Simulation summary

compound  space group  case  theory  result
Co2NiCu  R3m  +2.4% biaxial strain in the (10-10) plane  r²SCAN  DOS within ~0.2 eV of E_F 0.829 states/eV per atom; ⟨v_F⟩ 3.484 10⁵ m/s; spin polarization around the Fermi energy -66.91 %; maximum site-projected spin moment 1.876 μ_B
HfZrTi2O8  P2  -  MACE-MPA-0 (machine-learned potential)  enthalpy of formation -3.4 eV/atom